GGA-PBEsol predicts that Cl substituting for Si at the (101) twin boundary in MnP-type NiSi (one solute atom per 1.01 nm²) (remark: not checked against measurements) has a lowest segregation energy, referenced to a substitutional site in bulk NiSi (negative values favour segregation) of -0.51 eV.